r²SCAN predicts that rubidium auride (Pm-3m, cubic) has a magnetic moment of 0.00 μ_B/atom.

HSEsol predicts that KAuTe2 (P4/mbm, tetragonal) has a magnetic moment of 0.00 μ_B/atom.

r²SCAN gives VCo3Si6 (P-4c2, tetragonal) a magnetic moment of 0.00 μ_B/atom.

GGA-PBE predicts that Co2Pt5Sn (P4/mmm, tetragonal) has a magnetic moment of 0.69 μ_B/atom.

r²SCAN+U+rVV10 gives CsVMoCl6 (P3m1, trigonal) a magnetic moment of 0.67 μ_B/atom.

r²SCAN+rVV10 gives rubidium indium diselenide (I-42d, tetragonal) a magnetic moment of 0.00 μ_B/atom.

rev-vdW-DF2 predicts that KTlO (C2/m, monoclinic) has a magnetic moment of 0.00 μ_B/atom.

r²SCAN+rVV10 predicts that B2 sodium fluoride has a magnetic moment of 0.00 μ_B/atom.